First-principles data

DFT-PBEsol predicts that Ta2Pt (I4/mcm) has a bulk modulus B0 of 253 GPa.
DFT-PBEsol gives Si10GeC (Cm, #8) a bulk modulus B0 of 97 GPa.
PET-OMat-S (machine-learned potential) gives AuPbSb (F-43m, #216) a bulk modulus B0 of 56 GPa.
DFT-r2SCAN gives Y3ZrO (Pm-3m, #221) a bulk modulus B0 of 77 GPa.
DFT (LDA) gives InBiTe2 (R3m, #160) a bulk modulus B0 of 34 GPa.
PET-OMat-S (machine-learned potential) gives ordered Mg0.25Hg0.75S (P3m1, #156) a bulk modulus B0 of 50 GPa.
PET-OMAD-S (machine-learned potential) gives Ni3RhSi8 (Pm-3m, #221) a bulk modulus B0 of 156 GPa.
SevenNet-l3i5 (machine-learned potential) predicts that Ni2CuAl4 (I4/mmm, #139) has a bulk modulus B0 of 143 GPa.